Simulation summary

HSE06+D3 run on AgNCO (Cmcm), Cu substituting for Ag, 12.5% Cu finished: length of lattice vector a = 4.000 Å, unit-cell edge length b = 10.74 Å, lattice parameter c = 5.799 Å, average bond length at the dopant site (2 nearest neighbors) = 1.905 Å, volume change per atom = -2.096 %